Computed values

Crystal; Space group; System; Functional; Remark; Electron-phonon resistivity at 300 K [uOhm cm]; experiment
RhAg; P3̄m1; same cell size and shape as RhPd; PBEsol; -; 8.7; -
HfTiInAl; P4mm; -; r2SCAN; -; 21.0; -
Hf4PtCu; P4/mmm; -; r2SCAN; -; 38.8; -
AuCu₃; P6₃/mmc; same cell size and shape as PdCu₃; r2SCAN; -; 3.1; unstrained AuCu3 (Pm-3m): resistivity = 4.27 μΩ cm (293 K, atomically ordered)
HfTiNbPd; P4mm; -; PBEsol; -; 23.6; -
Pd5Mg; P-62m; -; PBEsol; -; 19.9; -
CaLi₂; Fd3̄m; -; r2SCAN; -; 7.7; -
ZrGaSe; P4/nmm; -; r2SCAN; -; 32.8; -
TiIrAl5; P4/mmm; -; r2SCAN; -; 19.1; -
Ta₃Al₅; Fmm2; -; PBEsol; -; 99.9; -
Ta₂Nb₃VN₆; P6̄m2; -; r2SCAN; -; 29.1; -
Rh₃Sn; P6₃/mmc; -; PBEsol; -; 29.5; -
Ti2CN; Cmc21; -; r2SCAN; doubtful; 95.8; -
Ca₂PdZn₃; R3̄m; -; r2SCAN; -; 16.3; -
Nb₂TiAu₂; I4/mmm; same cell size and shape as Nb₂VAu₂; PBEsol; -; 32.7; -
Zr₃CN₂; P3̄m1; -; r2SCAN; -; 15.6; -
Pt₅Au; P6̄2m; same cell size and shape as Pt₅Cu; PBEsol; -; 18.4; -
V3Au; Cmmm; -; r2SCAN; -; 51.8; -
ScPtAgIn; F4̄3m; -; PBEsol; doubtful: two programs disagree under PBEsol; 25.0; -
BaScMg; Imma; -; r2SCAN; -; 102.3; -
Sc₃Ru₂Pt; P4/mmm; -; PBEsol; -; 6.1; -
RuPt₂Cd; P4/mmm; -; r2SCAN; -; 19.3; -
ZrTa₅; Cmmm; -; r2SCAN; doubtful; 48.4; -
BaIrZnIn; R3m; -; r2SCAN; -; 54.9; -
ZrWV₂; Fm3̄m; -; PBEsol; -; 32.7; -
NbMoSi4; C2/m; -; r2SCAN; -; 18.1; -
TaW; Cmm2; -; PBEsol; -; 8.4; -
ordered Ti₀.₅Zr₀.₅GeSi; F222; -; PBEsol; -; 14.6; -
NbCo₄Al₅; P4/mmm; -; r2SCAN; -; 10.7; -
Rh2ZnAl; P4/mmm; -; PBEsol; -; 3.5; -
β-YAl₃; R3̄m; -; r2SCAN; -; 19.1; -
RuO₂; P4₂/mnm; +3.38% [100]/[001] shear strain; r2SCAN; -; 33.1; unstrained RuO2 (rutile, P42/mnm): resistivity = 35.2 μΩ cm (300 K)